Computed values

- initially unpassivated copper (111) surface with sulfur adsorbed to an areal density of 9.1 atoms/nm², periodic surface cell, 0.66 nm² in area: r2SCAN+rVV10 (remark: a rebuilt layer, which a real surface needn't reach; from a provisional projection) mean ICOHP of the intact back bonds to Cu before the modification (lifted surface Cu bonded to 2 S of the added atoms) -0.91 eV, mean ICOHP of the intact back bonds to Cu after the modification (lifted surface Cu bonded to 2 S of the added atoms) -0.52 eV